{"compound": "amorphous HfO2 layer between (110)-oriented tungsten electrodes with an additional 6.2 oxygen atoms per square nanometre", "system": "W atom (bonded to 1 H at 1.85 Å, 2 O at 2.14 to 2.18 Å and 6 W at 2.70 to 3.29 Å; bonded to the added H; in the electrode's outer plane) at interstitial H (1.2 Å outside the electrode's outer plane) in a stack", "method": "DFT (r2SCAN)", "remark": "one small model of the interface; the stack has a lower, rebuilt form", "Bader atomic charge QB(W) in the electronic ground state [e]": 0.71}
{"compound": "clean W(110)", "system": "surface W atom (bonded to 10 W, and to Cl and Ti of the adsorbate; 0.1 Å above the adsorbate-free surface's top heavy atom; one of 2 alike) beside the adsorbed product of the step TiCl2* → TiCl* + Cl* (earlier: TiCl4 dissociates at its bond to Cl, then the fragment gives Cl to the face), coverage 0.88 per nm²", "method": "r²SCAN on r²SCAN+rVV10 geometries", "remark": "the product may have lower forms", "Bader effective charge of tungsten in the ground state [e]": 0.10, "final-state partial charge on W from Bader analysis, including the charge of the core hole [e]": -0.50}
{"compound": "bare (-111) surface of monoclinic ZrO2", "system": "W atom (in F4W; bonded to 4 F, and to 2 O of the surface) of the adsorbed product of the step WF5* → WF4* + F* (earlier: WF6 dissociates at its bond to F), coverage 0.75 per nm²", "method": "r²SCAN on r²SCAN+rVV10 geometries", "remark": "the product may have lower forms", "Bader effective charge of tungsten in the ground state [e]": 3.15}